Si: silicon with 2 Si added, structure e6d228; PBEsol; energy referenced to the starting point: 0.52 eV